Calculated properties

Calculations on IrCo2 (P-3m1, trigonal) with MACE-MPA-0 (machine-learned potential) yield a ΔE_f of 0.08 eV atom⁻¹. With PET-OMAD-S (machine-learned potential), we obtain for Rh6PdCu (C2/m) (C2/m order with 83% unlike pairs) a ΔE_f of 0.06 eV atom⁻¹. With MACE-MPA-0 (machine-learned potential), we obtain for Ta5Mo3N8 (Amm2, orthorhombic) a ΔE_f of -0.73 eV atom⁻¹. With DFT (PBEsol), we obtain for Ca4Bi3SbO14 (C2/m, monoclinic) a ΔE_f of -1.90 eV atom⁻¹. Calculations on K2AuI3Br2 (P-1, triclinic) with DFT (PBEsol) yield a ΔE_f of -1.01 eV atom⁻¹. With MS-PBEl, we obtain for SnTiPtSe6 (P-31m, trigonal) (remark: doubtful: it includes the strain energy of another functional's geometry) a ΔE_f of -0.58 eV atom⁻¹. With r2SCAN meta-GGA, we obtain for NbIr2Co (Ama2) a ΔE_f of -0.44 eV atom⁻¹. With SG4, we obtain for Au6Pt5 (Immm, orthorhombic) (remark: doubtful: it includes the strain energy of another functional's geometry) a ΔE_f of 0.17 eV atom⁻¹. With PET-OMAD-S (machine-learned potential), we obtain for Ag7Al (Pmmm) a ΔE_f of -0.03 eV atom⁻¹. Calculations on RuRhCo6 (Pmm2, orthorhombic) with r2SCAN meta-GGA (remark: doubtful: it includes the strain energy of another functional's geometry) yield a ΔE_f of 0.11 eV atom⁻¹. With BLYP, we obtain for MgTaAu6 (P4/mmm) a ΔE_f of -0.11 eV atom⁻¹. Calculations on VFeNi4 (Cmmm, orthorhombic) with DFT (PBEsol) (remark: doubtful) yield a ΔE_f of -0.15 eV atom⁻¹. Calculations on V7Cr (I4/mmm, tetragonal) with MACE-MPA-0 (machine-learned potential) yield a ΔE_f of -0.02 eV atom⁻¹. With DFT (PBEsol), we obtain for Nb2CuCS2 (P3m1, trigonal) a ΔE_f of -0.82 eV atom⁻¹. With rMS-RPBEl, we obtain for Mn7Ru (Im-3m) (remark: doubtful: the cell isn't fully relaxed) a ΔE_f of 0.09 eV atom⁻¹. Calculations on ordered LaMg2.5Zn1.5 (C2, monoclinic) with optB88-vdW (remark: doubtful: it includes the strain energy of another functional's geometry) yield a ΔE_f of -0.08 eV atom⁻¹.